Within DFT-PBEsol, the (11-20) surface plane of CsP2RbZn2 (P-3m1, no. 164) (8.1 Å slab) is found to have a theoretical smallest direct gap of 1.391 eV.
Cs2O4U (I4/mmm, no. 139) was studied in DFT-PBEsol, where its lattice constant a equals 4.371 Å and its lattice constant c equals 14.83 Å. In experiments on it, a = 4.4, c = 14.831 Å (ceramic, 298 K, hot-pressed sample, powder XRD).
Within DFT-HSE06, O-site F in CaIrO6Sr3 (R-3c, no. 167) (1 out of 24) is found to have a net spin moment of the cell of 3 μB and a largest spin moment on one atom of 0.693 μB.
Within DFT-PBEsol, Pt-site Pd (site 1 of 4) in CuPt2 (P3m1, no. 156) (1 out of 24) is found to have a substitution energy of 0.0 eV.